Calculated properties

When triclinic Ag₂SnSiTe₄ [P1] is calculated with hybrid DFT (HSE06) (remark: doubtful: it includes the strain energy of another functional's geometry), the ΔE relative to the Fmm2 configuration is 59.34 meV per atom.
When tetragonal CdBeZn₂S₄ [I4̄2m] is calculated with PET-OMat-S (machine-learned potential), the softest optical mode frequency at q = 0 (negative if unstable) is 80.08 1/cm.